[HSE06 hybrid DFT] tetragonal TaTi2O6(001) surface (P42/mnm), 8.9 Å thick: calculated bandgap energy = 1.5 eV
[HSE06 hybrid DFT] tetragonal VMo4Si3(101) surface (I4/mcm), 6.4 Å thick: calculated bandgap energy = 0.0 eV